Relaxed structures from a DFT study of interstitial O near the interface of SiO2 on Si(111)

They can include metastable forms and reference structures, such as a clean host or a free molecule. Learned potentials proposed many of the starting structures, and made any amorphous part.

A periodic cell (H6O86Si182, charge -2), relaxed in r2SCAN:
274
Lattice="11.5491 0 0 0 13.3358 0 -0.2515 0.7446 30.4363" pbc="T T T"
O 8.611 6.435 0.365
Si 9.599 3.478 0.52
Si 7.588 0.175 0.637
Si 0.104 6.833 0.632
Si 11.422 0.22 0.717
Si 1.964 3.424 0.705
Si 3.712 6.957 0.721
Si 9.541 10.232 0.686
Si 1.812 10.257 0.716
Si 5.53 10.368 0.668
Si 3.762 0.391 0.806
Si 5.684 3.607 0.782
Si 9.784 5.65 1.25
Si 7.643 2.442 1.374
Si 11.497 2.435 1.442
Si 11.455 9.076 1.443
Si 7.491 9.309 1.42
Si 1.836 12.494 1.445
Si 1.921 5.692 1.461
Si 5.592 5.837 1.508
Si 7.576 7.01 1.534
Si 3.712 9.161 1.532
Si 9.51 12.446 1.499
Si 5.638 12.528 1.51
Si 3.829 2.516 1.74
Si 9.318 5.946 3.555
Si 7.606 2.494 3.764
Si 11.429 2.557 3.815
Si 1.763 5.78 3.825
Si 11.435 9.148 3.803
Si 7.551 9.265 3.791
Si 1.803 12.528 3.818
Si 9.504 12.507 3.85
Si 5.566 5.836 3.855
Si 3.73 9.178 3.871
Si 5.645 12.532 3.866
Si 3.745 2.526 4.031
Si 7.545 4.739 4.524
Si 9.463 8.091 4.54
Si 1.776 1.408 4.645
Si 9.522 1.404 4.594
Si 11.293 4.801 4.559
Si 1.802 8.025 4.586
Si 5.671 8.074 4.608
Si 3.719 11.412 4.636
Si 11.44 11.382 4.589
Si 5.697 1.403 4.66
Si 3.676 4.753 4.715
Si 7.57 11.438 4.661
Si 7.613 4.737 6.901
Si 11.447 4.736 6.922
Si 1.821 8.046 6.947
Si 9.525 8.063 6.926
Si 1.809 1.395 7.005
Si 5.704 1.398 7.007
Si 9.528 1.407 6.96
Si 3.738 4.738 7.042
Si 5.685 8.075 6.969
Si 3.745 11.409 6.995
Si 7.604 11.414 7.006
Si 11.447 11.39 6.953
Si 5.702 3.636 7.741
Si 9.527 3.636 7.727
Si 11.444 6.948 7.74
Si 7.607 6.952 7.743
Si 1.815 10.269 7.74
Si 3.756 0.299 7.782
Si 7.621 0.29 7.791
Si 11.432 0.271 7.77
Si 1.798 3.627 7.775
Si 3.754 6.968 7.769
Si 5.678 10.296 7.774
Si 9.529 10.276 7.755
Si 3.773 0.297 10.15
Si 7.628 0.286 10.139
Si 11.446 0.273 10.133
Si 1.84 3.62 10.125
Si 5.726 3.629 10.091
Si 9.543 3.632 10.082
Si -0.071 6.956 10.104
Si 3.775 6.959 10.118
Si 7.621 6.959 10.117
Si 1.826 10.267 10.097
Si 5.698 10.301 10.133
Si 9.551 10.291 10.124
Si 3.796 2.548 10.887
Si 7.641 2.509 10.9
Si 11.45 2.51 10.881
Si 1.855 5.843 10.911
Si 5.692 5.835 10.908
Si 9.555 5.851 10.884
Si -0.09 9.164 10.939
Si 3.763 9.183 10.884
Si 7.63 9.188 10.913
Si 1.834 12.485 10.878
Si 5.704 12.52 10.945
Si 9.525 12.505 10.962
Si -0.075 2.51 13.226
Si 3.834 2.572 13.237
Si 9.587 5.852 13.237
Si 3.777 9.181 13.225
Si 1.843 12.47 13.225
Si 7.672 2.499 13.254
Si 1.888 5.843 13.275
Si 5.704 5.822 13.274
Si -0.083 9.158 13.318
Si 7.651 9.196 13.278
Si 5.718 12.527 13.319
Si 9.515 12.513 13.339
Si 1.9 1.399 13.834
Si -0.044 4.726 14.028
Si 7.672 4.725 13.981
Si 5.711 8.069 13.958
Si 3.78 11.387 14.034
Si 5.729 1.447 14.062
Si 9.583 1.413 14.13
Si 9.527 8.038 14.124
Si 1.883 8.062 14.063
Si -0.105 11.396 14.072
Si 3.783 4.757 14.187
Si 7.602 11.384 14.2
Si 1.957 1.374 16.115
Si 7.724 4.697 16.308
Si 5.73 8.066 16.276
Si 5.742 1.479 16.419
Si 0.009 4.736 16.377
Si 1.917 8.068 16.42
Si 3.771 11.373 16.383
Si 11.405 11.388 16.431
Si 9.632 1.433 16.528
Si 9.513 7.979 16.515
Si 3.8 4.771 16.636
Si 7.576 11.366 16.628
Si 3.825 13.618 17.038
Si 1.798 10.306 17.113
Si 0.103 13.646 17.066
Si 1.851 3.477 17.15
Si 7.499 6.842 17.196
Si -0.009 6.954 17.17
Si 7.629 13.682 17.203
Si 5.823 3.722 17.25
Si 9.656 3.701 17.27
Si 3.891 7.081 17.327
Si 5.59 10.178 17.289
Si 9.522 10.187 17.311
H 3.746 13.643 18.516
O 0.608 0.463 18.639
O 1.59 3.006 18.728
O 1.688 10.342 18.746
O 7.447 0.576 18.83
O 7.013 6.576 18.769
O 9.799 3.912 18.909
O 6.104 4.042 18.857
O 4.203 7.447 18.929
O 5.288 9.864 18.898
O 9.589 9.926 18.949
Si 1.256 1.644 19.546
Si 0.245 6.83 19.493
Si 6.635 5.31 19.752
H 1.317 5.861 19.82
Si 4.608 8.734 19.884
O 8.021 11.677 20.019
O 10.361 6.266 20.075
O 0.666 8.293 20.101
Si 1.674 9.57 20.161
Si 8.074 13.279 20.167
O 2.581 1.095 20.281
Si 9.606 4.829 20.25
O 9.596 13.78 20.327
Si 8.935 10.387 20.361
O 8.022 4.956 20.494
O 3.198 9.2 20.523
O 0.164 1.935 20.689
O 5.512 5.607 20.861
O 8.032 9.264 21.064
O 5.594 8.523 21.157
O 1.175 10.633 21.254
Si 10.705 0.892 21.408
O 10.1 10.779 21.387
O 4.826 1.319 21.518
O 7.274 13.75 21.451
O 10.2 4.147 21.563
Si 3.236 1.443 21.711
O -0.045 12.916 21.889
Si -0.071 11.306 22.007
Si 6.765 9.203 22.095
O 2.838 2.95 22.152
Si 6.098 0.894 22.414
Si 5.402 5.739 22.495
O 6.321 10.726 22.505
O 10.094 1.743 22.639
O 1.471 6.799 22.562
Si 10.512 3.303 22.893
O 4.04 6.575 22.858
H 0.62 7.048 22.93
O 2.686 13.767 22.86
O 6.746 6.354 23.042
O 5.235 4.251 23.134
O 0.52 3.415 23.209
O 6.654 2.103 23.297
O 5.661 13.05 23.398
Si 2.08 3.393 23.523
O 7.153 8.602 23.529
O 0.001 10.875 23.544
Si 2.634 6.362 23.616
Si 6.089 11.573 23.862
O 2.538 4.816 24.059
Si 6.062 3.33 24.157
O 9.771 3.869 24.179
Si 2.297 0.705 24.423
Si 7.26 7.209 24.474
O 8.641 6.239 24.597
O 2.397 2.294 24.668
O 4.849 11.044 24.748
O 0.766 13.624 24.689
O 7.384 11.685 24.84
H 9.891 13.032 24.838
O 7.3 3.997 24.903
Si 0.745 10.575 24.936
O 2.326 10.871 24.876
O 2.417 7.159 25.006
Si 8.729 4.715 25.06
O 5.061 2.808 25.321
O 0.599 9.016 25.251
O 5.959 6.561 25.368
O 3.321 13.226 25.368
Si 3.574 11.633 25.544
Si 11.123 13.029 25.62
O 7.793 8.177 25.828
O 0.067 11.533 26.041
Si 1.506 7.952 26.062
Si 7.571 11.9 26.435
O 9.162 4.588 26.618
O 7.545 13.47 26.818
Si 5.055 3.125 26.907
Si 5.71 6.156 26.906
O 0.409 7.123 26.912
O 8.973 11.252 26.909
O 10.908 13.891 26.956
O 2.505 8.639 27.135
O 3.78 11.377 27.129
O 5.728 4.563 27.165
O 6.382 11.202 27.251
O 4.258 6.683 27.4
Si 8.027 7.789 27.362
O 3.564 3.144 27.51
O 5.859 1.967 27.689
O 9.459 7.067 27.689
O 8.438 2.362 27.776
O 10.929 3.05 27.822
O 10.66 9.378 27.825
Si 7.286 1.269 27.934
Si 9.418 3.629 27.872
O 6.856 6.789 27.867
O 1.529 1.622 27.991
Si 10.881 7.755 27.958
Si 3.734 8.067 28.021
O 4.919 9.161 28.001
Si 5.029 10.769 27.972
Si -0.074 1.553 28.074
Si 9.295 10.22 28.116
O 8.08 9.155 28.266
Si 2.663 2.537 28.686
O 9.223 4.337 29.312
O -0.07 7.49 29.43
O 7.313 14.008 29.439
O 11.009 0.98 29.511
O 1.985 3.752 29.548
O 3.25 7.811 29.531
O 9.4 11.08 29.48
O 5.026 11.319 29.486
O 3.523 1.534 29.634
H 5.245 4.335 29.741
H 1.608 10.987 29.66

A periodic cell (H6O86Si182, charge +1, net moment 1 μB), relaxed in r2SCAN:
274
Lattice="11.5491 0 0 0 13.3358 0 -0.2515 0.7446 30.4363" pbc="T T T"
Si 9.51 3.604 0.537
Si 7.593 0.177 0.619
Si 9.544 10.213 0.641
Si 11.385 0.244 0.677
Si 1.932 3.418 0.703
Si 0.011 6.866 0.721
Si 1.833 10.255 0.713
Si 5.58 10.306 0.668
Si 3.745 0.357 0.771
Si 5.645 3.579 0.795
Si 7.596 6.835 0.824
Si 3.712 6.96 0.79
Si 7.623 2.442 1.375
Si 11.433 2.483 1.409
Si 7.56 9.143 1.355
Si 1.813 12.501 1.425
Si 1.879 5.686 1.486
Si 9.589 5.785 1.473
Si 11.47 9.113 1.461
Si 9.507 12.428 1.469
Si 5.655 12.502 1.479
Si 5.636 5.804 1.554
Si 3.733 9.169 1.569
Si 3.799 2.478 1.731
Si 7.63 2.464 3.764
Si 11.455 2.485 3.79
Si 1.857 5.761 3.844
Si 9.569 5.794 3.825
Si 7.598 9.147 3.751
Si 11.46 9.132 3.816
Si 1.825 12.491 3.799
Si 5.677 12.49 3.837
Si 9.526 12.462 3.82
Si 5.669 5.815 3.889
Si 3.76 9.163 3.895
Si 3.774 2.48 4.02
Si 1.809 1.359 4.647
Si 9.543 1.36 4.592
Si 7.628 4.691 4.588
Si 11.475 4.685 4.638
Si 1.835 8.009 4.607
Si 9.524 8.035 4.587
Si 5.701 8.05 4.634
Si 3.748 11.396 4.64
Si 7.603 11.355 4.6
Si 11.463 11.362 4.601
Si 5.733 1.362 4.656
Si 3.771 4.713 4.717
Si 7.636 4.71 6.95
Si 1.828 1.364 7.004
Si 5.725 1.367 7
Si 9.549 1.371 6.956
Si 3.779 4.715 7.042
Si 11.48 4.702 6.986
Si 1.847 8.028 6.96
Si 9.541 8.042 6.959
Si 5.71 8.053 6.987
Si 3.766 11.39 6.995
Si 7.623 11.364 6.96
Si 11.468 11.372 6.958
Si 9.551 3.596 7.749
Si 1.838 10.254 7.749
Si 7.643 0.247 7.766
Si 3.781 0.277 7.783
Si 11.455 0.25 7.78
Si 1.848 3.593 7.784
Si 5.727 3.6 7.763
Si 3.781 6.947 7.775
Si 7.628 6.931 7.773
Si 11.475 6.934 7.757
Si 5.701 10.277 7.773
Si 9.552 10.264 7.763
Si 3.792 0.284 10.145
Si 7.642 0.257 10.116
Si 11.46 0.259 10.138
Si 1.86 3.606 10.129
Si 5.742 3.609 10.107
Si 9.562 3.612 10.098
Si -0.053 6.945 10.115
Si 3.791 6.945 10.12
Si 7.635 6.945 10.139
Si 1.841 10.256 10.102
Si 5.714 10.284 10.128
Si 9.563 10.278 10.128
Si -0.075 2.497 10.889
Si 3.812 2.533 10.894
Si 7.66 2.48 10.892
Si 1.876 5.83 10.916
Si 5.706 5.822 10.918
Si 9.577 5.839 10.89
Si -0.075 9.155 10.944
Si 3.78 9.171 10.883
Si 7.645 9.18 10.925
Si 1.856 12.479 10.876
Si 5.722 12.502 10.936
Si 9.539 12.492 10.963
Si -0.06 2.509 13.231
Si 7.683 2.484 13.239
Si 3.833 2.569 13.24
Si 9.603 5.852 13.236
Si 3.784 9.176 13.22
Si 1.861 12.473 13.216
Si 1.897 5.836 13.277
Si 5.707 5.818 13.278
Si -0.079 9.155 13.319
Si 7.659 9.196 13.288
Si 5.729 12.512 13.301
Si 9.522 12.509 13.335
Si 1.909 1.396 13.857
Si 7.687 4.72 13.947
Si 5.737 1.432 14.028
Si -0.03 4.726 14.036
Si 5.719 8.069 13.962
Si -0.081 11.405 14.048
Si 3.793 11.384 14.026
Si 9.6 1.411 14.121
Si 9.535 8.037 14.136
Si 1.89 8.059 14.055
Si 3.792 4.753 14.2
Si 7.612 11.386 14.21
Si 1.959 1.383 16.143
Si 7.723 4.697 16.261
Si 5.72 8.076 16.277
Si 5.734 1.461 16.367
Si 0.011 4.751 16.384
Si 1.905 8.069 16.404
Si -0.114 11.417 16.392
Si 3.775 11.379 16.37
Si 9.637 1.447 16.509
Si 9.508 7.987 16.528
Si 3.797 4.767 16.648
Si 7.584 11.386 16.639
Si 3.833 13.617 17.043
Si 1.809 10.308 17.101
Si 0.104 13.667 17.09
Si 1.843 3.486 17.18
Si 5.836 3.688 17.185
Si 7.486 6.834 17.176
Si -0.009 6.969 17.184
Si 7.635 13.716 17.185
Si 9.651 3.718 17.25
Si 3.877 7.088 17.317
Si 5.593 10.194 17.291
Si 9.57 10.228 17.257
H 3.79 13.639 18.523
O 0.558 0.496 18.676
O 6.965 6.513 18.729
O 1.69 10.333 18.73
O 7.45 0.696 18.796
O 1.552 3.024 18.753
O 6.184 3.926 18.788
O 9.763 3.946 18.886
O 4.146 7.476 18.92
O 5.245 9.892 18.894
O 9.761 10.07 18.896
Si 0.208 6.861 19.516
Si 1.242 1.661 19.583
Si 6.612 5.222 19.68
H 1.248 5.87 19.875
Si 4.554 8.759 19.865
O 8.142 11.824 19.916
O 10.29 6.319 20.048
O 0.641 8.318 20.133
Si 8.087 13.415 20.135
Si 9.573 4.861 20.225
Si 1.64 9.605 20.166
O 2.599 1.113 20.266
Si 8.997 10.5 20.251
O 9.568 0.654 20.363
O 7.981 4.951 20.497
O 3.168 9.235 20.55
O 5.373 5.448 20.698
O 7.944 9.388 20.725
O 0.219 1.94 20.793
O 5.58 8.506 21.115
O 1.113 10.705 21.214
O 10.038 10.738 21.443
O 7.218 13.77 21.412
Si 10.677 0.969 21.488
O 10.224 4.19 21.519
O 4.799 1.409 21.582
Si 3.199 1.464 21.721
Si 6.821 9.251 21.874
Si -0.128 11.312 22.034
O 11.359 12.925 21.968
O 2.724 2.949 22.17
Si 5.225 5.552 22.311
Si 6.075 0.897 22.416
O 6.355 10.658 22.532
O 1.389 6.705 22.623
O 10.08 1.849 22.716
O 3.949 6.456 22.75
O 6.646 6.154 22.763
O 2.659 13.752 22.845
Si 10.478 3.422 22.907
O 5.175 4.108 23.033
H 0.572 7.03 23.007
O 7.533 8.495 23.135
O 0.457 3.528 23.336
O 5.622 13.004 23.334
O 6.676 2.037 23.375
Si 2.026 3.382 23.575
Si 2.593 6.299 23.637
O 0.008 10.819 23.553
Si 6.072 11.557 23.847
Si 7.184 7.129 23.901
Si 6.026 3.296 24.136
O 9.67 4.135 24.09
O 2.572 4.769 24.135
Si 2.274 0.666 24.41
O 2.349 2.252 24.684
O 8.415 6.413 24.679
O 4.846 11.016 24.742
O 0.751 13.569 24.677
O 7.364 11.695 24.827
H 9.872 12.98 24.819
O 7.217 4.093 24.854
O 5.903 7.555 24.885
O 2.321 10.822 24.904
O 2.4 7.121 25.024
Si 0.738 10.54 24.957
Si 8.622 4.833 25.071
O 5.406 6.204 25.244
O 5.028 2.824 25.318
O 0.591 8.984 25.312
O 3.313 13.194 25.349
Si 3.57 11.604 25.541
Si 11.1 12.999 25.608
Si 1.493 7.901 26.1
O 0.05 11.509 26.054
Si 7.576 11.934 26.416
O 9.107 4.682 26.606
O 7.612 13.5 26.807
Si 5.015 3.065 26.913
Si 5.634 6.047 26.883
O 8.971 11.234 26.852
O 10.863 13.907 26.916
O 0.371 7.085 26.966
O 3.787 11.36 27.131
O 5.739 4.486 27.222
O 7.015 6.793 27.185
O 2.522 8.54 27.176
O 6.392 11.253 27.257
O 3.528 3.147 27.507
O 4.362 6.65 27.645
O 5.786 1.867 27.662
O 8.303 2.49 27.761
O 10.83 3.071 27.806
O 10.632 9.312 27.804
Si 7.265 1.284 27.916
Si 9.345 3.704 27.87
Si -0.141 1.577 28.036
O 1.46 1.67 27.965
O 4.95 9.16 27.993
Si 9.283 10.187 28.037
Si 5.046 10.774 27.966
O 9.47 6.986 28.071
Si 10.909 7.723 28.065
Si 3.763 8.072 28.098
O 8.038 9.14 28.083
Si 7.957 7.535 28.238
Si 2.611 2.544 28.674
O 9.178 4.426 29.32
O 9.373 11.001 29.431
O 7.341 14.029 29.421
O 10.955 0.995 29.477
O 1.96 3.767 29.547
O 0.002 7.541 29.532
O 5.055 11.284 29.496
O 3.464 1.521 29.608
O 3.268 7.892 29.61
O 7.281 7.221 29.659
H 1.634 10.951 29.658
H 5.226 4.327 29.753

A periodic cell (H6O86Si182, charge -1, net moment 1 μB), relaxed in r2SCAN:
274
Lattice="11.5491 0 0 0 13.3358 0 -0.2515 0.7446 30.4363" pbc="T T T"
Si 7.566 0.194 0.585
Si 9.532 3.636 0.585
Si 9.622 10.29 0.647
Si 11.422 0.264 0.707
Si 1.962 3.43 0.692
Si 0.011 6.867 0.705
Si 3.761 6.926 0.654
Si 1.86 10.263 0.706
Si 5.615 10.308 0.679
Si 3.778 0.376 0.759
Si 5.685 3.602 0.759
Si 7.742 6.888 0.78
Si 7.635 9.188 1.339
Si 7.644 2.449 1.378
Si 11.471 2.505 1.432
Si 1.92 5.709 1.447
Si 5.728 5.849 1.445
Si 1.853 12.51 1.435
Si 3.765 9.134 1.507
Si 11.506 9.118 1.472
Si 5.672 12.505 1.505
Si 9.515 12.488 1.474
Si 9.648 5.784 1.577
Si 3.845 2.502 1.719
Si 7.632 9.17 3.735
Si 7.642 2.468 3.766
Si 11.481 2.493 3.808
Si 1.889 5.77 3.817
Si 5.713 5.834 3.807
Si 3.779 9.14 3.849
Si 11.483 9.134 3.821
Si 1.852 12.496 3.804
Si 9.531 12.49 3.823
Si 9.616 5.788 3.898
Si 5.689 12.493 3.854
Si 3.796 2.493 4.009
Si 9.557 1.379 4.606
Si 7.642 4.698 4.586
Si 1.857 8.009 4.604
Si 9.544 8.046 4.604
Si 5.73 8.055 4.604
Si 3.762 11.374 4.628
Si 7.621 11.365 4.613
Si 11.472 11.374 4.59
Si 1.836 1.366 4.653
Si 5.744 1.367 4.666
Si -0.02 4.685 4.671
Si 3.816 4.735 4.685
Si 7.632 4.71 6.947
Si 1.837 1.368 7.01
Si 5.722 1.369 7.01
Si 9.549 1.381 6.967
Si -0.046 4.702 7.012
Si 3.793 4.723 7.022
Si 1.855 8.028 6.959
Si 5.716 8.054 6.967
Si 9.548 8.051 6.971
Si 3.767 11.379 6.987
Si 7.626 11.372 6.97
Si 11.469 11.38 6.951
Si 1.832 10.255 7.744
Si 3.777 0.267 7.789
Si 7.64 0.253 7.776
Si 11.454 0.257 7.779
Si 1.869 3.594 7.798
Si 5.726 3.601 7.768
Si 9.552 3.606 7.754
Si 3.786 6.948 7.772
Si 7.627 6.932 7.767
Si 11.479 6.938 7.767
Si 5.7 10.274 7.771
Si 9.553 10.273 7.769
Si 7.625 0.258 10.127
Si 11.442 0.262 10.136
Si 1.857 3.603 10.147
Si 5.727 3.604 10.112
Si 9.545 3.615 10.107
Si -0.066 6.945 10.127
Si 3.778 6.941 10.12
Si 7.62 6.94 10.133
Si 1.821 10.255 10.099
Si 5.698 10.282 10.131
Si 9.552 10.283 10.133
Si 3.769 0.274 10.157
Si 3.803 2.521 10.911
Si 7.641 2.478 10.906
Si 11.454 2.497 10.895
Si 1.859 5.828 10.927
Si 5.689 5.816 10.917
Si 9.557 5.841 10.902
Si 3.757 9.169 10.878
Si 7.63 9.174 10.912
Si 1.82 12.472 10.886
Si 5.7 12.501 10.945
Si 11.455 9.157 10.951
Si 9.523 12.495 10.97
Si -0.099 2.503 13.242
Si 3.746 9.173 13.215
Si 1.795 12.462 13.23
Si 7.649 2.477 13.259
Si 3.814 2.555 13.258
Si 1.864 5.833 13.291
Si 5.676 5.809 13.275
Si 9.567 5.851 13.254
Si 7.632 9.18 13.269
Si 11.435 9.153 13.327
Si 5.69 12.513 13.314
Si 9.489 12.508 13.344
Si 1.873 1.389 13.846
Si 5.684 8.063 13.935
Si -0.071 4.719 14.047
Si 7.649 4.712 13.962
Si 3.737 11.386 14.007
Si 5.709 1.425 14.08
Si 9.502 8.04 14.15
Si 1.85 8.059 14.064
Si 11.399 11.384 14.103
Si 9.557 1.405 14.152
Si 3.758 4.745 14.2
Si 7.577 11.365 14.177
Si 1.904 1.37 16.126
Si 5.677 8.072 16.241
Si 7.671 4.69 16.277
Si 3.686 11.386 16.34
Si 5.706 1.452 16.441
Si -0.048 4.735 16.398
Si 1.854 8.071 16.414
Si 9.469 7.984 16.548
Si 11.31 11.371 16.472
Si 9.577 1.43 16.556
Si 3.75 4.769 16.644
Si 7.516 11.338 16.582
Si 3.769 13.614 17.046
Si 1.727 10.312 17.115
Si 0.05 13.635 17.074
Si 1.796 3.476 17.159
Si 5.781 3.705 17.229
Si 7.446 6.841 17.153
Si -0.055 6.951 17.193
Si 5.503 10.202 17.219
Si 7.592 13.622 17.206
Si 9.585 3.71 17.286
Si 3.837 7.099 17.299
Si 9.415 10.175 17.409
H 3.68 13.617 18.525
O 0.574 13.789 18.633
O 1.52 3.008 18.731
O 6.949 6.558 18.707
O 1.606 10.368 18.74
O 6.103 4.007 18.825
O 5.134 9.954 18.799
O 7.42 13.697 18.831
O 9.672 3.953 18.919
O 4.137 7.51 18.867
O 9.363 9.946 19.038
Si 0.175 6.85 19.529
Si 1.171 1.65 19.555
Si 6.548 5.318 19.706
Si 4.558 8.803 19.84
H 1.24 5.879 19.869
O 10.277 6.293 20.076
O 0.584 8.327 20.096
Si 1.609 9.597 20.163
Si 8.022 13.197 20.239
O 2.476 1.12 20.322
Si 9.496 4.872 20.268
O 9.561 13.67 20.331
O 7.855 11.599 20.356
O 7.911 5.022 20.523
O 3.127 9.213 20.491
Si 8.798 10.281 20.551
O 0.037 1.938 20.65
O 5.335 5.607 20.717
O 5.598 8.608 20.993
O 8.055 9.066 21.262
O 1.121 10.658 21.261
O 7.292 0.639 21.411
Si 10.627 0.877 21.417
O 10.061 10.729 21.443
O 4.745 1.126 21.459
O 10.084 4.18 21.577
Si 3.195 1.407 21.733
O -0.105 12.924 21.925
Si -0.124 11.309 22.038
O 2.958 2.94 22.221
Si 5.305 6.016 22.308
Si 6.786 8.719 22.311
Si 6.037 0.825 22.378
O 10.038 1.774 22.638
O 1.274 6.77 22.579
O 6.485 7.055 22.55
O 3.864 6.641 22.754
O 6.166 10.229 22.794
Si 10.499 3.329 22.875
O 2.61 13.781 22.905
O 0.537 3.414 23.048
H 0.448 7.056 22.977
O 5.528 4.624 23.112
O 5.786 12.821 23.204
O 6.363 2.104 23.281
Si 2.068 3.411 23.506
Si 2.501 6.397 23.582
O -0.003 10.916 23.584
O 7.641 8.607 23.825
Si 6.075 11.382 23.89
O 2.499 4.847 24.034
Si 6.047 3.459 24.079
O 9.873 3.941 24.215
Si 2.212 0.745 24.457
O 2.285 2.338 24.697
O 8.649 6.248 24.674
O 0.685 13.654 24.707
O 7.381 3.894 24.857
O 4.81 11.13 24.871
O 7.363 11.631 24.873
H 9.807 13.065 24.872
O 2.308 7.205 24.972
Si 7.621 7.509 24.992
Si 0.697 10.622 24.995
O 2.28 10.916 24.991
Si 8.752 4.703 25.093
O 4.933 3.061 25.195
O 6.165 6.733 25.331
O 0.518 9.064 25.309
O 3.25 13.3 25.419
Si 3.526 11.711 25.625
Si 11.046 13.07 25.643
Si 1.441 7.989 26.076
O 0 11.587 26.089
O 8.019 8.222 26.376
Si 7.573 11.921 26.443
O 9.125 4.579 26.667
Si 5.026 3.236 26.796
Si 5.684 6.262 26.802
O 7.586 13.511 26.802
O 8.976 11.292 26.938
O 0.396 7.133 26.971
O 10.851 13.984 26.955
O 5.697 4.667 27.054
O 4.181 6.779 27.137
O 2.441 8.694 27.147
O 3.752 11.486 27.221
O 6.377 11.283 27.303
O 5.891 2.056 27.484
O 3.576 3.193 27.498
Si 7.263 1.322 27.884
O 8.445 2.398 27.942
O 10.924 3.117 27.925
O 6.635 6.853 27.93
O 9.496 7 27.918
Si 3.72 8.095 27.933
O 10.659 9.371 27.869
O 1.523 1.669 27.96
Si 9.407 3.686 27.959
Si 8.008 7.743 28.032
Si 10.883 7.753 28.038
O 4.88 9.214 27.963
Si 5.02 10.82 27.983
Si -0.081 1.606 28.074
Si 9.341 10.288 28.151
O 8.102 9.344 28.541
Si 2.675 2.558 28.651
O 7.149 0.718 29.399
O 9.227 4.45 29.384
O 11.052 0.989 29.512
O -0.039 7.527 29.528
O 3.351 7.706 29.464
O 9.605 11.222 29.473
O 5.054 11.298 29.528
O 3.532 1.538 29.598
O 2.007 3.758 29.551
H 5.274 4.293 29.716
H 1.625 10.977 29.652
O 7.968 7.298 29.75
